{"compound": "GeClI", "space_group": "Pnma, No. 62", "method": "rVV10", "remark": "without LO-TO splitting", "top zone-centre optical mode [cm^-1]": 261}
{"compound": "Ru₂PtTi", "space_group": "P4/mmm, No. 123", "method": "SOGGA", "θD from elastic constants [K]": 465.0}
{"compound": "Al₃GaAs₂PSb", "space_group": "Pm, No. 6", "system": "(001) in-plane biaxial strain of +1%, no out-of-plane cell relaxation", "method": "PET-OMAD-S (machine-learned potential)", "lowest zone-centre optic mode frequency (negative when imaginary) [cm^-1]": 53.24}
{"compound": "LaP2O4I", "space_group": "P4/mmm", "method": "LDA", "theoretical electronic band gap [eV]": 0.00}
{"compound": "Cd₅STe₄", "space_group": "R3m, No. 160", "method": "HSE", "remark": "without LO-TO splitting", "top zone-centre optical mode [cm^-1]": 268}
{"compound": "AuCaSrSb", "space_group": "F4̄3m, No. 216", "method": "r²SCAN+rVV10", "hole effective mass mh* harmonically averaged over directions [m₀]": 0.114}
{"compound": "InSbS₄", "space_group": "P2/m, No. 10", "system": "-1.5% axial strain in the [010] direction", "method": "optPBE-vdW", "remark": "without LO-TO splitting", "top zone-centre optical mode [cm^-1]": 327}
{"compound": "In3Ga4As7", "space_group": "R3m", "method": "GGA-PBEsol", "remark": "without LO-TO splitting", "top zone-centre optical mode [cm^-1]": 263}
{"compound": "Na₂TeBr₆", "space_group": "Fm3̄m, No. 225", "method": "PBEsol+SOC", "electron band mass [m₀]": 0.36}
{"compound": "CoLuBN", "space_group": "P4/nmm, No. 129", "method": "PBEsol+DMFT", "highest long-lived on-site d-electron moment in the paramagnetic (PM) phase [μ_B]": 0.114, "highest instantaneous on-site magnetic moment of the d electrons [μ_B]": 1.415, "quasiparticle mass renormalisation": 1.318}
{"compound": "Cd₂Hg₂BeS₅", "space_group": "Imm2, No. 44", "method": "r²SCAN", "remark": "without LO-TO splitting", "top zone-centre optical mode [cm^-1]": 500}
{"compound": "VS", "space_group": "Pnma", "system": "+2.25% shear strain between [001] and [100]", "method": "HSE", "remark": "without LO-TO splitting", "top zone-centre optical mode [cm^-1]": 424}
{"compound": "Al₂YLa", "space_group": "Amm2, No. 38", "method": "optPBE-vdW", "average volume per atom [Å³ per atom]": 27.8}
{"compound": "AuIr₂Mg₆", "space_group": "P3̄m1, No. 164", "method": "HSE", "lowest zone-centre optic mode frequency (negative when imaginary) [cm^-1]": 39.04}
{"compound": "HgZn₂STe₂", "space_group": "Imm2, No. 44", "system": "cell parameters taken from Cd₂HgSTe₂", "method": "GGA-PBEsol", "lowest zone-centre optic mode frequency (negative when imaginary) [cm^-1]": 24.49}
{"compound": "CuNb₄", "space_group": "C2/m, No. 12", "method": "MACE-MPA-0 (machine-learned potential)", "K0 [GPa]": 162}
{"compound": "W₄S₆TeSe", "space_group": "Cm, No. 8", "method": "HSE06+D3", "maximum zone-centre vibrational frequency of the computational cell [cm^-1]": 439.0, "energy of mixing ΔE_mix (reference states: W₂S₃Se and W₂S₃Te, both in space group Pm) [meV per atom]": 0.113}
{"compound": "B₂NP", "space_group": "P3m1, No. 156", "method": "GGA-PBEsol", "lowest zone-centre optic mode frequency (negative when imaginary) [cm^-1]": 265.6, "isotropic average of the lattice thermal conductivity tensor at 300 K [W/(m K)]": 54.16, "lattice contribution to the thermal conductivity normal to the c axis at 300 K [W/(m K)]": 51.22, "κph ∥ c at 300 K [W/(m K)]": 60.03, "orientation-averaged phonon thermal conductivity at 300 K for isotopically pure material [W/(m K)]": 56.45}
{"compound": "ZnCuPdSc", "space_group": "F4̄3m, No. 216", "method": "GGA-PBEsol", "K0 [GPa]": 126}
{"compound": "In₃PtLa", "space_group": "I4mm, No. 107", "system": "(001) plane strained biaxially by -1%", "method": "PET-OMAD-S (machine-learned potential)", "lowest zone-centre optic mode frequency (negative when imaginary) [cm^-1]": 43.63}
{"compound": "Cd2MnO3", "space_group": "P63mc", "method": "r²SCAN", "remark": "not the ground state", "magnetic moment [Bohr magnetons per atom]": 0.82}
{"compound": "Mg₄TeS₂Se", "space_group": "Pmm2, No. 25", "method": "GGA-PBEsol", "direction-averaged optical dielectric constant": 4.758, "long-wavelength refractive index n∞ averaged over polarisation directions": 2.181}
{"compound": "Ir₂YGeP", "space_group": "I4mm, No. 107", "method": "HSE", "near-Fermi-level density of states (DOS, window half-width ≈ 0.2 eV) [states/eV per atom]": 0.271}
{"compound": "GaInZnS₄", "space_group": "I4̄, No. 82", "method": "BEEF-vdW", "lowest zone-centre optic mode frequency (negative when imaginary) [cm^-1]": 89.70}